Computed values

At the r2SCAN level, Sc4SbTe3 (space group I4/mmm) shows a ratio of the second-greatest to the greatest of the three principal plasma energies of 1, a share of sunlight that a flat surface absorbs of 57 %, a transmittance of daylight through a film 10 nm thick of 56 %, a plasmonic quality −ε1/ε2 at 633 nm of 0.00, a reflectance at 633 nm of 26 % and a contrast of the reflectance between polarisations at 633 nm of 0 points.
At the r2SCAN level, MnCoGa (space group P3m1) shows a ratio of the second-greatest to the greatest of the three principal plasma energies of 1, a share of sunlight that a flat surface absorbs of 47 %, a transmittance of daylight through a film 10 nm thick of 22 %, a plasmonic quality −ε1/ε2 at 633 nm of 0.00, a reflectance at 633 nm of 51 % and a contrast of the reflectance between polarisations at 633 nm of 1 points.
At the r2SCAN level, ZrTi3N (space group Cmcm) shows a ratio of the second-greatest to the greatest of the three principal plasma energies of 0.68, a share of sunlight that a flat surface absorbs of 42 %, a transmittance of daylight through a film 10 nm thick of 20 %, a plasmonic quality −ε1/ε2 at 633 nm of 0.00, a reflectance at 633 nm of 58 % and a contrast of the reflectance between polarisations at 633 nm of 10 points.
According to r2SCAN, Zr2Zn (space group I4/mmm) has a ratio of the second-greatest to the greatest of the three principal plasma energies of 1, a share of sunlight that a flat surface absorbs of 43 %, a transmittance of daylight through a film 200 nm thick of 0.00 %, a plasmonic quality −ε1/ε2 at 555 nm of 0.00, a reflectance at 555 nm of 56 % and a contrast of the reflectance between polarisations at 555 nm of 1 points.
According to r2SCAN, Ta2Cr2C3 (space group C2/m) has a ratio of the second-greatest to the greatest of the three principal plasma energies of 0.92, a share of sunlight that a flat surface absorbs of 45 %, a transmittance of daylight through a film 10 nm thick of 23 %, a plasmonic quality −ε1/ε2 at 633 nm of 0.00, a reflectance at 633 nm of 55 % and a contrast of the reflectance between polarisations at 633 nm of 6 points.
According to r2SCAN, ditungsten nitride (W2N) (space group P6_3/mmc) has a ratio of the second-greatest to the greatest of the three principal plasma energies of 0.94, a share of sunlight that a flat surface absorbs of 48 %, a transmittance of daylight through a film 10 nm thick of 27 %, a plasmonic quality −ε1/ε2 at 633 nm of 0.00, a reflectance at 633 nm of 49 % and a contrast of the reflectance between polarisations at 633 nm of 17 points.
At the r2SCAN level, La3Ge7 (space group Cmmm) shows a ratio of the second-greatest to the greatest of the three principal plasma energies of 0.97, a share of sunlight that a flat surface absorbs of 36 %, a transmittance of daylight through a film 10 nm thick of 27 %, a plasmonic quality −ε1/ε2 at 633 nm of 0.32, a reflectance at 633 nm of 61 % and a contrast of the reflectance between polarisations at 633 nm of 16 points.
According to PBEsol, CdSnSb2 (space group I-42d) (wavelength: 555, thickness: 200) (remark: only rough, in a semimetal) has a ratio of the second-greatest to the greatest of the three principal plasma energies of 0.91.
At the r2SCAN level, Sr2PtAs2 (space group Immm) (remark: only rough, in a semimetal) shows a ratio of the second-greatest to the greatest of the three principal plasma energies of 0.50.
At the r2SCAN level, beta-WB (space group Cmcm) shows a ratio of the second-greatest to the greatest of the three principal plasma energies of 0.90, a share of sunlight that a flat surface absorbs of 33 %, a transmittance of daylight through a film 10 nm thick of 19 %, a plasmonic quality −ε1/ε2 at 633 nm of 0.33, a reflectance at 633 nm of 65 % and a contrast of the reflectance between polarisations at 633 nm of 4 points.
At the r²SCAN+rVV10 level, Ho4GaSe3 (space group I4/mmm) shows a ratio of the second-greatest to the greatest of the three principal plasma energies of 1, a share of sunlight that a flat surface absorbs of 55 %, a transmittance of daylight through a film 10 nm thick of 44 %, a plasmonic quality −ε1/ε2 at 633 nm of 0.00, a reflectance at 633 nm of 42 % and a contrast of the reflectance between polarisations at 633 nm of 4 points.
According to r2SCAN, ScAu2 (space group I4/mmm) has a ratio of the second-greatest to the greatest of the three principal plasma energies of 1, a share of sunlight that a flat surface absorbs of 51 %, a transmittance of daylight through a film 10 nm thick of 20 %, a plasmonic quality −ε1/ε2 at 633 nm of 0.00, a reflectance at 633 nm of 48 % and a contrast of the reflectance between polarisations at 633 nm of 4 points.